Calculated properties

When a F-for-O substitution (F_O) in alpha-alumina in R-3c (net spin 1 μB at charge 0 and 0 μB at charge -1) is calculated with DD-r2SCAN (remark: one charge is never the lowest (negative U); it has rearranged away from the named sites; such values missed their lab check), the vertical electron photoionization energy of the defect in charge state -1 is 4.67 eV and the vertical emission energy for recombination of a valence band hole with the defect in charge state -1 is 5.48 eV.
We ran HSE06 on a N interstitial (N_i) in wurtzite aluminum nitride (net spin 1 μB at charge -2 and 0 μB at charge -3) (remark: one charge is never the lowest (negative U); such energies were too low in their lab check) and found that its vertical electron photoionization energy of the defect in charge state -3 is 2.80 eV and its vertical emission energy for recombination of a valence band hole with the defect in charge state -3 is 2.80 eV.
We ran HSE06 on a La-for-Hf substitution (La_Hf) in ordered Hf0.5Zr0.5O2 in Pc (net spin 1 μB at charge 0 and 0 μB at charge -1) (remark: the same atoms are lower as another defect; the host also self-traps holes; such energies were too low in their lab check) and found that its E_opt (vertical), hole photoionization to the valence band from charge 0 is 2.19 eV.
We ran r²SCAN on a F-for-O substitution (F_O) in bixbyite yttrium oxide (net spin 1 μB at charge 0 and 0 μB at charge -1, in a metastable form at charge -1) (remark: a lower electronic state was found; one charge would lose its carrier to a band; such energies were too low in their lab check) and found that its vertical electron photoionization energy of the defect in charge state -1 is 0.70 eV.
When Pd on In's site in bixbyite In2O3 in Ia-3 (on the In site with 6 O neighbours at a mean 2.18 Å, net spin 0 μB at charge +1 and 1 μB at charge 0) is calculated with HISS (remark: such values missed their lab check), the vertical electron photoionization energy of the defect in charge state 0 is 2.42 eV.
When a Sn–Al defect pair (Sn_Si–Al_Si) in α-quartz silica (net spin 0 μB at charge -1 and 1 μB at charge -2) is calculated with r²SCAN (remark: the same atoms are lower as another defect; the pair isn't bound at some charges; such energies were too low in their lab check), the vertical electron photoionization energy of the defect in charge state -2 is 2.24 eV and the vertical emission energy for recombination of a valence band hole with the defect in charge state -2 is 4.37 eV.
When a F–Ba defect pair (F_O–Ba_Hf) in monoclinic hafnium oxide (on the O site with 3 Hf neighbours at a mean 2.08 Å, net spin 1 μB at charge -2 and 0 μB at charge -3) is calculated with DD-r2SCAN (remark: it has rearranged away from the named sites; one charge is never the lowest (negative U); such values missed their lab check), the vertical electron photoionization energy of the defect in charge state -3 is 1.40 eV.
We ran r²SCAN on a Fe-for-Ge substitution (Fe_Ge) in rutile germanium dioxide (net spin 2 μB at charge 0 and 3 μB at charge -1, in a metastable form at charge -1) (remark: a lower electronic state was found; such energies were too low in their lab check) and found that its vertical electron photoionization energy of the defect in charge state -1 is 1.79 eV and its vertical emission energy for recombination of a valence band hole with the defect in charge state -1 is 0.72 eV.
When C on B's site in h-BN in P63/mmc (net spin 1 μB at charge 0 and 0 μB at charge -1) is calculated with HSE06 (remark: such energies were too low in their lab check), the vertical electron photoionization energy of the defect in charge state -1 is 1.05 eV and the vertical emission energy for recombination of a valence band hole with the defect in charge state -1 is 4.50 eV.
When a Si–B defect pair (Si_i–B_Si) in silicon-I (net spin 0 μB at charge +1 and 1 μB at charge 0) is calculated with HSE06 (remark: one charge is never the lowest (negative U); such energies were too low in their lab check), the vertical electron photoionization energy of the defect in charge state 0 is 0.87 eV and the vertical emission energy for recombination of a valence band hole with the defect in charge state 0 is 0.26 eV.
When a P–As defect pair (P_C–As_Si) in 4H-silicon carbide (on the hexagonal site of C and the quasi-cubic site of Si, net spin 0 μB at charge +2 and 1 μB at charge +1, in a metastable form at charge +2) is calculated with r²SCAN (remark: the same atoms are lower as another defect; one charge is never the lowest (negative U); the pair isn't bound at some charges; such energies were too low in their lab check), the vertical electron photoionization energy of the defect in charge state +1 is 1.26 eV and the vertical emission energy for recombination of a valence band hole with the defect in charge state +1 is 1.35 eV.
We ran DD-r2SCAN on a W substitutional (W_C) in diamond (carbon) (net spin 0 μB at charge -2 and 1 μB at charge -3) (remark: an unsure charge correction; such values missed their lab check) and found that its vertical electron photoionization energy of the defect in charge state -3 is 0.65 eV and its vertical emission energy for recombination of a valence band hole with the defect in charge state -3 is 4.94 eV.